First-principles data

[r2SCAN with HSE06 band edges] CuAu-I GaAlAs2, phosphorus at an interstitial site (P(i)), chemically ordered alloy (remark: a lower state may be missing; a charge may not be stable): ε(0/+) − E_v = 0.77 eV, E_c − ε(0/+) = 1.07 eV, ε(-/0) − E_v = 0.82 eV, E_c − ε(-/0) = 1.02 eV
[DFT-HSE06] N_O in a-InGaZnO4, O site originally coordinated by two Ga at 1.85 and 1.86 Å and one Zn at 2.11 Å (remark: a learned potential made the glass; not checked against measurements, and a related check on crystals missed; one site in one model; includes a lasting rearrangement of the glass): ε(-/+) − E_v = 1.65 eV
[rev-vdW-DF2] C on O's site in free-standing monolayer SnO (remark: such values missed their lab check): ε(-/0) − E_v = 1.44 eV, E_c − ε(-/0) = 1.61 eV, vacuum-aligned ε(0/-1) = -4.15 eV, ε(2-/-) − E_v = 2.58 eV, E_c − ε(2-/-) = 0.47 eV, vacuum-aligned ε(-1/-2) = -3.00 eV
[DD-RSH-CAM] GaAl7N8 [Cm], iron on the gallium site (Fe(Ga)), chemically ordered alloy (remark: less sure for a partly filled d or f shell; this method missed its lab check): ε(0/+) − E_v = 0.51 eV, E_c − ε(0/+) = 5.48 eV, ε(-/0) − E_v = 4.14 eV, E_c − ε(-/0) = 1.85 eV
[DFT-HSE06] CaF2 [Fm-3m], interstitial Ru (remark: a lower state may be missing; less sure for a partly filled d or f shell; a charge may not be stable; the host's gap may be too narrow; this method missed its lab check): ε(-/0) − E_v = 8.23 eV, E_c − ε(-/0) = 1.21 eV, ε(2-/-) − E_v = 8.24 eV, E_c − ε(2-/-) = 1.21 eV, ε(3-/2-) − E_v = 9.21 eV, E_c − ε(3-/2-) = 0.23 eV
[r2SCAN+rVV10 with spin–orbit coupling] V_Ga point defect in a suspended GaSe monolayer (remark: such values missed their lab check): ε(2-/-) − E_v = 2.89 eV, E_c − ε(2-/-) = -0.32 eV, vacuum-aligned ε(-1/-2) = -3.17 eV
[r2SCAN+rVV10] Mo on S's site in free-standing monolayer 2H-WS2 (remark: such values missed their lab check): ε(0/+) − E_v = 0.31 eV, E_c − ε(0/+) = 1.67 eV, vacuum-aligned ε(+1/0) = -5.64 eV, ε(-/0) − E_v = 1.52 eV, E_c − ε(-/0) = 0.45 eV, vacuum-aligned ε(0/-1) = -4.43 eV
[r2SCAN+rVV10 with spin–orbit coupling] complex of Fe_Mo and a nearby H adatom in unsupported monolayer 2H-MoS2 (remark: such values missed their lab check): ε(+/2+) − E_v = -0.77 eV, E_c − ε(+/2+) = 2.50 eV, vacuum-aligned ε(+2/+1) = -6.89 eV, ε(0/+) − E_v = 0.34 eV, E_c − ε(0/+) = 1.39 eV, vacuum-aligned ε(+1/0) = -5.78 eV
[r2SCAN+rVV10] Ta on Zr's site beside an adatom of H in free-standing monolayer 1T-ZrS2 (remark: such values missed their lab check): ε(+/2+) − E_v = 0.89 eV, E_c − ε(+/2+) = 0.65 eV, vacuum-aligned ε(+2/+1) = -5.91 eV, ε(0/+) − E_v = 1.16 eV, E_c − ε(0/+) = 0.38 eV, vacuum-aligned ε(+1/0) = -5.64 eV
[DFT-HSE06] α-Al2O3, osmium on the aluminum site (Os(Al)), spin state with total moment 2 μB for defect charge +1 and 1 μB for defect charge 0: ε(0/+) − E_v = 3.51 eV, E_c − ε(0/+) = 4.60 eV
[DFT-HSE06] monoclinic HfO2, vacancy–tin complex (V(O)–Sn(Hf)), O site in a shell of 3 Hf, mean radius 2.08 Å, charge states +2 and +1 with net moments of 0 μB and 1 μB respectively, the +2 state being metastable (remark: one charge is never the lowest (negative U)): ε(+/2+) − E_v = 3.19 eV, E_c − ε(+/2+) = 2.53 eV
[DFT-HSE06] Se site substituted by O2 in free-standing 2D 1T-ZrSe2 (remark: a shallow level, mostly set by the cell's size; depends on the cell's size; one charge is never the lowest in HSE06 (negative U); such values missed their lab check): ε(2-/-) − E_v = 0.43 eV, E_c − ε(2-/-) = 0.78 eV, vacuum-aligned ε(-1/-2) = -5.75 eV
[DFT-HSE06] zinc-blende BP [F-43m], tungsten at an interstitial site (W(i)) (remark: a lower state may be missing; spin-orbit coupling matters here, and is left out; less sure for a partly filled d or f shell; this method missed its lab check): ε(0/+) − E_v = 0.75 eV, E_c − ε(0/+) = 1.21 eV
[dielectric-dependent range-separated hybrid r2SCAN] a vacancy on an inner site of S in free-standing monolayer TiS3 (remark: a shallow level, mostly set by the cell's size; depends on the cell's size; the same atoms are lower as another defect; such values missed their lab check): ε(0/+) − E_v = 0.91 eV, E_c − ε(0/+) = 0.60 eV, vacuum-aligned ε(+1/0) = -5.12 eV
[G0W0@r2SCAN + r2SCAN relaxation energies] zinc-blende CdS, tungsten on the cadmium site (W(Cd)) (remark: spin-orbit coupling matters here, and is left out; less sure for a partly filled d or f shell; a charge may not be stable; an unsure finite-size correction; not converged with the cell's size; not checked against measurements): ε(3+/4+) − E_v = 0.33 eV
[DFT-r2SCAN] C [Fd-3m], Ge on C's site next to a vacancy of C, net spin 2 μB at charge 0 and 1 μB at charge -1 (remark: this method missed its lab check): ε(-/0) − E_v = 1.52 eV, E_c − ε(-/0) = 2.84 eV
[DD-r2SCAN] 4H-SiC, palladium on the silicon site (Pd(Si)), Si_h site, net magnetic moment 0 μB when the charge is +2 and 1 μB when it is +1: ε(+/2+) − E_v = 0.46 eV, E_c − ε(+/2+) = 3.04 eV
[G0W0@r2SCAN + r2SCAN relaxation energies] YAl3N4 [Cm], arsenic on the nitrogen site (As(N)), ordered alloy, Wyckoff position 2a, coordinated by 4 Al at an average distance of 2.02 Å (remark: a lower state may be missing; an unsure finite-size correction; a charge may not be stable; the host's gap may be too narrow; not converged with the cell's size; not checked against measurements): ε(2+/3+) − E_v = 0.39 eV
[DFT-HSE06] wurtzite GaN, silicon at an interstitial site (Si(i)) (remark: a lower state may be missing; the host's gap may be too narrow; this method missed its lab check): ε(2+/4+) − E_v = 1.58 eV, E_c − ε(2+/4+) = 1.63 eV, ε(0/2+) − E_v = 2.91 eV, E_c − ε(0/2+) = 0.31 eV
[DFT-r2SCAN] one N atom replacing one O atom in amorphous In-Ga oxide (In:Ga atomic ratio 1:2), O site originally coordinated by two Ga at 1.81 and 1.86 Å and one In at 2.06 Å (remark: a learned potential made the glass; not checked against measurements, and a related check on crystals missed; one site in one model): ε(-/+) − E_v = 1.04 eV
[DD-RSH-CAM] zinc-blende AlP [F-43m], interstitial Si (remark: a lower state may be missing; the guest may have taken a host atom's site; this method missed its lab check): ε(2+/4+) − E_v = 0.70 eV, E_c − ε(2+/4+) = 1.79 eV
[HSE06 + a hydrogenic model with r2SCAN's band mass] GeSi3 [P-4m2], phosphorus on the silicon site (P(Si)), ordered alloy, 1c site with 4 Si nearest neighbors at an average distance of 2.36 Å (remark: this method missed its lab check): ε(0/+) − E_v = 0.90 eV, E_c − ε(0/+) = 0.03 eV
[DFT-HSE06] bixbyite In2O3 [Ia-3], Sc on In's site, on the In site with 6 O neighbours at a mean 2.19 Å, net spin 1 μB at charge +1 and 0 μB at charge 0 (remark: the host itself traps this carrier about as well): ε(0/+) − E_v = 0.18 eV, E_c − ε(0/+) = 2.43 eV
[DFT-HSE06] N on O's site in amorphous In-Ga-Zn oxide (In:Ga:Zn = 1:2:1), at an O site originally bonded to Ga at 1.85 Å, Ga at 1.86 Å, In at 2.22 Å (remark: a learned potential made the glass; not checked against measurements, and a related check on crystals missed; one site in one model; includes a lasting rearrangement of the glass): ε(-/+) − E_v = 1.81 eV
[r2SCAN with HSE06 band edges] rhombohedral YOF, molybdenum on the yttrium site (Mo(Y)) (remark: less sure for a partly filled d or f shell; the host's gap may be too narrow): ε(2+/3+) − E_v = 2.04 eV, E_c − ε(2+/3+) = 4.59 eV, ε(+/2+) − E_v = 2.68 eV, E_c − ε(+/2+) = 3.96 eV, ε(0/+) − E_v = 4.44 eV, E_c − ε(0/+) = 2.20 eV
[DFT-HSE06] cubic CeO2, titanium on the cerium site (Ti(Ce)) (remark: less sure for a partly filled d or f shell; r2SCAN misplaces the host's 4f levels; the host's gap may be too narrow; this method missed its lab check): ε(3+/4+) − E_v = 0.69 eV, E_c − ε(3+/4+) = 2.94 eV, ε(2+/3+) − E_v = 1.18 eV, E_c − ε(2+/3+) = 2.45 eV, ε(0/2+) − E_v = 1.58 eV, E_c − ε(0/2+) = 2.05 eV
[DFT-HSE06] cubic SrTiO3 [Pm-3m], iron on the titanium site (Fe(Ti)) (remark: less sure for a partly filled d or f shell; the carriers may be the host's own; a charge may not be stable; the host's gap is unsure; this method missed its lab check): ε(+/2+) − E_v = 0.34 eV, E_c − ε(+/2+) = 2.99 eV
[DFT-r2SCAN] added Zn atom in a-Si4O5N2, cell average, taking the minimum-energy configuration from each cell (remark: not checked against measurements; a learned potential made the glass; charge or spin leaves the guest in some cells): ε(+/2+) − E_v = 1.30 eV, ε(0/+) − E_v = 1.67 eV
[dielectric-dependent range-separated hybrid r2SCAN] NH on P's site in free-standing monolayer phosphorene (remark: such values missed their lab check): ε(0/+) − E_v = 0.26 eV, E_c − ε(0/+) = 1.89 eV, vacuum-aligned ε(+1/0) = -5.50 eV, ε(-/0) − E_v = 1.36 eV, E_c − ε(-/0) = 0.79 eV, vacuum-aligned ε(0/-1) = -4.40 eV
[DD-RSH-CAM] HfZrO4 [P21], carbon on the zirconium site (C(Zr)), chemically ordered alloy (remark: a charge may not be stable): ε(0/+) − E_v = 1.68 eV, E_c − ε(0/+) = 5.06 eV, ε(3-/2-) − E_v = 5.78 eV, E_c − ε(3-/2-) = 0.96 eV
[r2SCAN with HSE06 band edges] wurtzite AlN [P63mc], interstitial Au (remark: a lower state may be missing; spin-orbit coupling matters here, and is left out; less sure for a partly filled d or f shell; a charge may not be stable; the host's gap may be too narrow): ε(0/+) − E_v = 4.23 eV, E_c − ε(0/+) = 1.37 eV, ε(-/0) − E_v = 4.27 eV, E_c − ε(-/0) = 1.32 eV
[DD-r2SCAN] zinc-blende BN, oxygen–oxygen complex (O(N)–O(N)), lowest-energy configuration for each charge state (remark: the pair may not be bound; not checked against measurements): ε(0/2+) − E_v = 4.54 eV, pressure coefficient of the (+2/0) charge transition level with respect to the valence band edge = 9 meV/GPa, ∂(E_CBM − ε(+2/0))/∂P = -5 meV/GPa